Simulation summary

* a Si vacancy with added 4 H near the interface of pseudomorphic Si0.75Ge0.25 on Si(001), 3.4 Å into the Si0.75Ge0.25 from interface 1: HSE06 (remark: one site in one model; shallow levels aren't counted) stable charge across the gap of Si0.75Ge0.25 0.00 e
* an O dangling bond (backed by one Si) with Cl in place of the O near the interface of SiO2 on Si0.75Ge0.25(001) strained to Si, 5.4 Å into the amorphous SiO2 from interface 1: HSE06 (remark: one site in one model; shallow levels aren't counted) stable charge across the gap of Si0.75Ge0.25 0.00 e